Within r²SCAN, PtRuO$_{4}$ (Cmmm, orthorhombic) (ε$_{biax}$ = +1.2% in the (001) plane) is found to have a maximum first-shell bond length around ruthenium of 1.982 Å and a relative change in the (001) interplanar spacing of -0.816 %.